Computed values

amorphous Al2O3 with 7.2 F per nm², reaction Al(acac)2* + F* + Sn(acac)2(g) → Al(acac)3* + SnF(acac)(g) at a top Al atom (originally bonded to 2 O and 2 F), 1.11 nm² cell; RPBE//r2SCAN+rVV10 (remark: not checked against measurements; a state may be metastable; crowded by its periodic images; one patch of a glass that a learned potential made; the surface is metastable, as it has a lower form); ligand uptake energy (negative = exothermic) 0.13 eV
clean amorphous HfO₂ surface, reaction Hf(tfac)2* + Htfac(g) → Hf(tfac)3* + H* (on O) (tfac = trifluoroacetylacetonate) at a top Hf atom (originally bonded to 5 O), 1.19 nm² slab cell; RPBE//r2SCAN+rVV10 (remark: not checked against measurements; a state may be metastable; crowded by its periodic images; one patch of a glass that a learned potential made); ligand uptake energy (negative = exothermic) -0.02 eV